Calculated properties

We ran r2SCAN + T-matrix and Boltzmann transport on Ag on C's site in 4H-SiC (space group P63mc) (4H polytype, hexagonal (h) C site, charge +3, no free-carrier scattering, 1e20 defects/cm³, averaged over directions) (remark: this method missed its lab check on dopants that give free carriers; the defect's scattering is probably a little low) and found that its κ_lat at room temperature with boundary scattering (L = 20 nm) is 24.3 W/(m·K), its κ_lat at room temperature with boundary scattering (L = 100 nm) is 52.9 W/(m·K) and its κ_lat at room temperature with boundary scattering (L = 1000 nm) is 95.8 W/(m·K).